{"formula": "Pb2Br3Cl", "sg": "C2/m", "xc": "r2SCAN+rVV10", "mean Bader charge on lead atoms [e]": 1.25, "mean Bader charge on bromine atoms [e]": -0.60, "mean Bader charge on chlorine atoms [e]": -0.70}
{"formula": "Ti₂MoNi intermetallic", "sg": "No. 123", "xc": "r2SCAN", "mean Bader charge on titanium atoms [e]": 1.19, "mean Bader charge on molybdenum atoms [e]": -1.13, "mean Bader charge on nickel atoms [e]": -1.26}
{"formula": "YMn₆Ge₆ (yttrium manganese germanide)", "sg": "No. 71", "xc": "r2SCAN", "mean Bader charge on yttrium atoms [e]": 1.62, "mean Bader charge on manganese atoms [e]": 0.26, "mean Bader charge on germanium atoms [e]": -0.53}
{"formula": "TlICl₅", "sg": "No. 15", "xc": "r2SCAN+rVV10", "mean Bader charge on thallium atoms [e]": 1.07, "mean Bader charge on iodine atoms [e]": 1.19, "mean Bader charge on chlorine atoms [e]": -0.45}
{"formula": "Cu2AsS3", "sg": "Cmc21", "xc": "r2SCAN", "mean Bader charge on copper atoms [e]": 0.61, "mean Bader charge on arsenic atoms [e]": 0.83, "mean Bader charge on sulfur atoms [e]": -0.68}
{"formula": "CoAuSn4", "sg": "P4/mmm", "xc": "r2SCAN", "mean Bader charge on cobalt atoms [e]": -0.41, "mean Bader charge on gold atoms [e]": -1.01, "mean Bader charge on tin atoms [e]": 0.35}
{"formula": "Ca2MgSb2", "sg": "Cmc21", "xc": "r2SCAN+rVV10", "mean Bader charge on calcium atoms [e]": 1.41, "mean Bader charge on magnesium atoms [e]": 1.53, "mean Bader charge on antimony atoms [e]": -2.18}
{"formula": "Zr₂Cu intermetallic", "sg": "No. 12", "xc": "r2SCAN", "mean Bader charge on zirconium atoms [e]": 0.71, "mean Bader charge on copper atoms [e]": -1.42}
{"formula": "ScFe2Si2", "sg": "Pbcm", "xc": "r2SCAN", "mean Bader charge on scandium atoms [e]": 1.56, "mean Bader charge on iron atoms [e]": -0.36, "mean Bader charge on silicon atoms [e]": -0.42}
{"formula": "Sr2Ir3Sn5", "sg": "Ibam", "xc": "r2SCAN", "mean Bader charge on strontium atoms [e]": 1.39, "mean Bader charge on iridium atoms [e]": -1.31, "mean Bader charge on tin atoms [e]": 0.23}
{"formula": "KAgUTe₃ (potassium silver uranium telluride)", "sg": "No. 63", "xc": "r2SCAN+rVV10", "mean Bader charge on potassium atoms [e]": 0.81, "mean Bader charge on silver atoms [e]": -0.01, "mean Bader charge on uranium atoms [e]": 1.78, "mean Bader charge on tellurium atoms [e]": -0.86}
{"formula": "La₅Ge₆ (lanthanum germanide)", "sg": "No. 65", "xc": "r2SCAN", "mean Bader charge on lanthanum atoms [e]": 1.30, "mean Bader charge on germanium atoms [e]": -1.08}
{"formula": "ErCuW₂O₈ (erbium copper tungsten oxide)", "sg": "No. 2", "xc": "r2SCAN", "mean Bader charge on erbium atoms [e]": 2.32, "mean Bader charge on copper atoms [e]": 0.83, "mean Bader charge on tungsten atoms [e]": 3.08, "mean Bader charge on oxygen atoms [e]": -1.16}
{"formula": "Sc6C2Bi3", "sg": "I4/mmm", "xc": "r2SCAN", "mean Bader charge on scandium atoms [e]": 1.58, "mean Bader charge on carbon atoms [e]": -2.15, "mean Bader charge on bismuth atoms [e]": -1.74}
{"formula": "La₂MgAg intermetallic", "sg": "No. 123", "xc": "r2SCAN", "mean Bader charge on lanthanum atoms [e]": 0.92, "mean Bader charge on magnesium atoms [e]": -0.38, "mean Bader charge on silver atoms [e]": -1.47}
{"formula": "Ac₂SiCl₂", "sg": "No. 164", "xc": "r2SCAN+rVV10", "mean Bader charge on actinium atoms [e]": 1.90, "mean Bader charge on silicon atoms [e]": -2.12, "mean Bader charge on chlorine atoms [e]": -0.84}